Computed values

At the SCAN level, W3Sn (Pm-3n) shows an E$_{f}$ of 0.39 eV per atom.
At the MACE-MPA-0 (machine-learned potential) level, TaRuCoPt (Pmmm) shows an E$_{f}$ of -0.43 eV per atom.
At the HSE06 level, La2Au2AlInGa4 (Pmm2) (2 + 2 superlattice) shows an E$_{f}$ of -0.72 eV per atom.
According to r2SCAN, hexagonal Ag$_{2}$B (No. 194) has an E$_{f}$ of 0.80 eV per atom.
At the SevenNet-l3i5 (machine-learned potential) level, rhombohedral Mo$_{2}$Ni$_{3}$Pt$_{3}$ (No. 166) (2 + 2 superlattice) shows an E$_{f}$ of -0.04 eV per atom.
At the SevenNet-l3i5 (machine-learned potential) level, rhombohedral MgO$_{3}$Zr (No. 161) shows an E$_{f}$ of -3.05 eV per atom.
According to PBEsol, TiS (P63/mmc) has an E$_{f}$ of -1.59 eV per atom. As measured, it has a formation enthalpy of -65 kcal/mol, or -1.41 eV/atom (298 K).
According to mBEEF, monoclinic BiBr$_{2}$SbSr$_{4}$ (No. 11) (2 + 2 superlattice) (remark: doubtful: it includes the strain energy of another functional's geometry) has an E$_{f}$ of -1.60 eV per atom.
According to r2SCAN, monoclinic C$_{2}$CrV$_{4}$Zr (No. 12) (2 + 2 superlattice) has an E$_{f}$ of -0.25 eV per atom.
According to r2SCAN, CdTi2C (R-3m) has an E$_{f}$ of -0.67 eV per atom.
At the r2SCAN+rVV10 level, Ir4CoPtNi2 (P-4m2) (1 + 1 superlattice) shows an E$_{f}$ of 0.06 eV per atom.
According to PET-OMat-S (machine-learned potential), monoclinic As$_{2}$MnP$_{2}$Ru (No. 3) (2 + 2 superlattice) has an E$_{f}$ of -0.37 eV per atom.
According to r2SCAN, Ca3MgN (Pm-3m) has an E$_{f}$ of -0.50 eV per atom.
At the PBEsol level, tetragonal CoMnN$_{2}$ (No. 115) (1 + 1 superlattice) shows an E$_{f}$ of -0.32 eV per atom.
According to PBEsol, In₂BiAs (P4̄m2) has an E$_{f}$ of -0.03 eV per atom.
At the PBEsol level, monoclinic As$_{2}$CCsK (No. 12) (4 + 4 superlattice) shows an E$_{f}$ of 0.06 eV per atom.
According to PBEsol, monoclinic HgIn$_{4}$SeTe$_{2}$ (No. 10) has an E$_{f}$ of -0.25 eV per atom.
At the PBEsol+D3 level, rhombohedral BrCl$_{2}$Rb (No. 166) shows an E$_{f}$ of -1.33 eV per atom. In the lab, BrCl2Rb (phase not stated) shows a formation enthalpy of -116.2 kcal/mol (298 K).
According to SOGGA, orthorhombic Ni$_{2}$Pd$_{2}$Si (No. 65) (1 + 1 superlattice) has an E$_{f}$ of -0.31 eV per atom.
At the MACE-MPA-0 (machine-learned potential) level, hexagonal Co$_{2}$MoNbRu$_{2}$ (No. 187) (1 + 1 superlattice) shows an E$_{f}$ of -0.10 eV per atom.
At the rMS-RPBEl level, trigonal PbSnTi$_{6}$ (No. 147) (3 + 3 superlattice) (remark: doubtful: it includes the strain energy of another functional's geometry) shows an E$_{f}$ of -0.24 eV per atom.
At the HSE06 level, Co3Ni3Pt2 (Pmmn) (2 + 2 superlattice) (remark: doubtful: it includes the strain energy of another functional's geometry) shows an E$_{f}$ of -0.22 eV per atom.
According to LDA, trigonal AlScZr (No. 156) (2 + 2 superlattice) has an E$_{f}$ of -0.37 eV per atom.
According to PBEsol, Zr4CuZnGa2 (R-3m) has an E$_{f}$ of -0.39 eV per atom.